{"formula": "Bi2S5Sr2", "sg": "Pnma, No. 62", "xc": "rev-vdW-DF2", "density [g/cm³]": 5.33, "energy above competing phases [meV/atom]": 25}
{"formula": "rock-salt TiC", "sg": "Fm-3m", "xc": "revTPSS", "density [g/cm³]": 4.94, "states at Fermi level [per eV per atom]": 0.14, "expt.": "density = 4.93 g/cm³ (fcc)"}
{"formula": "Zn8Se7S", "sg": "F-43m", "xc": "r2SCAN+rVV10", "density [g/cm³]": 5.22, "energy above competing phases [meV/atom]": 5, "cohesive energy [eV/atom]": 3.06}
{"formula": "anticotunnite Rb2S", "xc": "DFT (r2SCAN)", "density [g/cm³]": 3.19, "energy above competing phases [meV/atom]": 14, "cohesive energy [eV/atom]": 2.68, "expt.": "Rb2S (C1, Fm-3m): density = 2.912 g/cm³; Rb2S (Fm-3m): cohesive energy = 192 kcal/mol, or 2.78 eV per atom (298 K)"}
{"formula": "YRu2Si2", "sg": "I4/mmm", "case": "no spin", "xc": "DFT (r2SCAN)", "density [g/cm³]": 6.97, "cohesive energy [eV/atom]": 6.18, "states at Fermi level [per eV per atom]": 0.421}
{"formula": "LiSnZr", "sg": "P4/nmm, No. 129", "xc": "DFT (r2SCAN)", "density [g/cm³]": 5.78, "energy above competing phases [meV/atom]": 53, "cohesive energy [eV/atom]": 4.00, "states at Fermi level [per eV per atom]": 0.44}
{"formula": "LaPd2ZnAl", "sg": "P4/nmm", "xc": "DFT (r2SCAN)", "density [g/cm³]": 7.53, "energy above competing phases [meV/atom]": 12, "cohesive energy [eV/atom]": 4.23, "states at Fermi level [per eV per atom]": 0.57}
{"formula": "alpha-Fe2O3", "sg": "R-3c", "xc": "r2SCAN+U", "density [g/cm³]": 5.23, "energy above competing phases [meV/atom]": -110, "expt.": "density = 5.24 g/cm³ (hexagonal)"}